RPBE gives interstitial C at the 52.2° Σ75 asymmetric GB in bcc Mo with (3 -4 0)/(2 -11 10) planes (MLIP stability rank 3/140 (rank 1 most stable), solute coverage 0.67 atoms/nm²) (remark: not checked against measurements) an energy of segregation from the most favorable bulk Mo site (negative for exothermic segregation) of -2.01 eV.
scalar-relativistic r²SCAN gives an isolated neutral B–Ti atom pair (lowest state found, positive when the dipole vector (− to +) points toward Ti) a μ at 0.35 Å separation of 2.07 D, a μ at 0.4 Å separation of 1.74 D, a μ at 0.45 Å separation of 1.44 D, a μ at 0.5 Å separation of 1.33 D, a μ at 0.6 Å separation of 1.73 D and a μ at 0.7 Å separation of 2.49 D.